First-principles data

r2SCAN+rVV10 run on amorphous SiO2 with a free OH density of 1.4 nm⁻², etch step (*O)3Si(OH) + H2O(g) → (*O)2Si(OH)2 + *OH (H2O breaking the Si-O back bond), at the Si that starts bonded to O at 1.62, O at 1.64, O at 1.64 and O at 1.66 Å, whose 1.66 Å bond breaks, 1.45 nm² cell (remark: one patch of a glass that a learned potential made; one site of one small amorphous model; the surface is metastable, as it has a lower form) finished: energy of the highest occupied state of the initial slab, referenced to vacuum = -8.00 eV, vacuum-aligned LUMO level of the starting slab = -2.21 eV
DD-RSH-CAM run on HfO2 (space group Pca21), Li on Hf's site finished: (+1/0) defect level above the top of the valence band = 1.62 eV, (+1/0) defect level below the bottom of the conduction band = 5.48 eV, (0/−1) defect level above the top of the valence band = 1.89 eV, (0/−1) defect level below the bottom of the conduction band = 5.21 eV, (−1/−3) defect level above the top of the valence band = 2.50 eV, (−1/−3) defect level below the bottom of the conduction band = 4.61 eV
rev-vdW-DF2 run on layer of CH3O adsorbed on the silicon-terminated (021) face of ZrSi2 (indexed with c < a < b), 0.92 nm² cell (remark: not checked against measurements; the surface itself rearranges) finished: average formation energy per adsorbate at a coverage of 6.6 nm⁻², relative to gas-phase CH4, H2O and H2 = -0.13 eV, average formation energy per adsorbate at a coverage of 7.6 nm⁻², relative to gas-phase CH4, H2O and H2 = -0.06 eV, average formation energy per adsorbate at a coverage of 8.7 nm⁻², relative to gas-phase CH4, H2O and H2 = 0.01 eV, average formation energy per adsorbate at a coverage of 9.8 nm⁻², relative to gas-phase CH4, H2O and H2 = 0.09 eV, average formation energy per adsorbate at a coverage of 10.9 nm⁻², relative to gas-phase CH4, H2O and H2 = 0.25 eV
r2SCAN+rVV10 run on Si0.5Ge0.5(100)-(2×1) with its dimer atoms each bearing one F, etch step F(g) → F (on the site's own Ge), with none of the surface's bonds parted (the first reaction of F• near the Ge-Ge back bond of (*Ge)2GeF2; once the site has reacted with 1 F2), 1.22 nm² cell (remark: its electronic state is in doubt; one random arrangement of the alloy; the etchant has already bound at the start; the saddle may be that of another motion) finished: zero-point energy (ZPE) contribution to the barrier height, relative to the path's starting point = -0.03 eV, ΔZPE‡ (separated reactants → TS) = 0.03 eV
r2SCAN-D4/SMD//B3LYP-D4 run on the aqueous cleavage of the Si-O bond of Si(CH3)(OH)2-OSiH3 (a cluster model of a low-k organosilicate) by OH⁻, 3 further explicit waters, etchant at 1 mol/L, associative path (remark: this method missed its lab check) finished: free energy of the pre-reaction complex with respect to the isolated reactants at 25 °C = -17.3 kJ mol⁻¹, Gibbs free energy of the first transition state (Si-O bond formation) relative to the separated reactants at 25 °C = 45.8 kJ mol⁻¹, ΔG(INT) vs. separated reactants (adduct, 25 °C) = 27.2 kJ mol⁻¹, G(TS2) − G(separated reactants) for the Si–O bond-breaking step at 25 °C = 37.3 kJ mol⁻¹, Gibbs energy ΔG of the post-reactive complex relative to the reactants at infinite separation (25 °C) = -22.2 kJ mol⁻¹
r²SCAN run on extra Na atom in PSG with P:Si = 1:8, charge +1, mean over cells' lowest sites (remark: this method missed its lab check; the glass is a bond-switching model) finished: nearest-neighbour distance from Na = 2.21 Å
GGA-PBEsol run on (10-10) face of AlN whose topmost Al atoms each carry one NH2 and whose topmost N atoms each carry one H, band of the bend of NH bonded to three Al (the lower in wavenumber of 2 such; 2 modes per cell) at the reacting site before the step N-H* + HfCl4 → N-HfCl3* + HCl, 0.9 nm² cell (remark: not checked against measurements) finished: integrated IR absorption intensity per cell, polarised along the surface normal = 0.5 km/mol
B3LYP-D4/C-PCM with 12 explicit outer waters run on [Co(C2HO4)(H2O)5]⁺ in aqueous solution, octahedral, quartet, ligand bound by 1 carboxyl O, protonated at carboxyl O; ligand, in any protonation state: oxalate finished: average Co–O bond distance for coordinated carboxy groups = 2.093 Å, average Co–O_w bond distance = 2.146 Å, hydrogen-bond number N_HB (donor: solute, acceptor: outer waters) = 10, number of H-bonds accepted by the solute from the outer waters = 5
scalar-relativistic CCSD(T) run on pair of neutral La and Bi atoms in vacuum, lowest electronic state found, relative to the separate atoms (remark: not checked against measurements; lacks spin-orbit coupling, which matters here) finished: V(r = 1.2 Å) = 179.7 eV, V(r = 1.3 Å) = 124.4 eV, V(r = 1.4 Å) = 87.16 eV, V(r = 1.5 Å) = 61.37 eV, V(r = 1.6 Å) = 43.01 eV, V(r = 1.8 Å) = 20.63 eV
r²SCAN run on Ga2O3 in the amorphous phase, Ga atom (bonded to 4 O and 1 H; to 5 O without the defect; 1.92 Å from the defect) at an O vacancy holding one H (charge +1; as H on metal; the missing O was bonded to 4 Ga; nearest metals Ga at 1.8 Å, Ga at 2.1 Å, Ga at 2.2 Å, Ga at 2.3 Å and Ga at 3.4 Å) (remark: not checked against measurements; a learned potential made the glass; without the cell's charged background, about 0.2 eV higher per unit of positive charge; with the core hole its sign may differ) finished: initial-state contribution to the Ga 1s binding energy shift from the average over Ga atoms in the defect-free film = 0.33 eV, Ga 1s binding energy shift without final-state effects, relative to the same atom in the absence of the defect = 0.41 eV
LAK on r2SCAN geometries run on indium gallium oxide (amorphous, 1 In per 1 Ga), O atom (bonded to 1 In and 2 Ga; 3.16 Å from the defect) at interstitial H (charge -1; as H on metal; nearest metals In at 1.9 Å, In at 2.0 Å, Ga at 2.6 Å, In at 2.9 Å and Ga at 3.4 Å) (remark: such values missed their lab check; a learned potential made the glass; usually not the lowest form at this charge; includes a lasting rearrangement of the glass) finished: ¹⁷O C_Q = 4.87 MHz
r²SCAN run on indium gallium oxide (amorphous, 1 In per 5 Ga), Ga atom (neighbours O at 1.86, 1.87 and 1.92 Å; H at 1.53 Å; nearest metal Ga at 2.94 Å; 1.53 Å from the defect) at interstitial H (charge -1; as H on metal; nearest metals Ga at 1.5 Å, Ga at 2.5 Å, In at 2.5 Å, Ga at 3.0 Å and Ga at 3.2 Å) (remark: not checked against measurements; a learned potential made the glass; usually not the lowest form at this charge; includes a lasting rearrangement of the glass; without the cell's charged background, about 0.2 eV higher per unit of positive charge; with the core hole its sign may differ) finished: initial-state contribution to the Ga 1s binding energy shift from the average over Ga atoms in the defect-free film = -0.39 eV, Ga 1s binding energy shift without final-state effects, relative to the same atom in the absence of the defect = -0.32 eV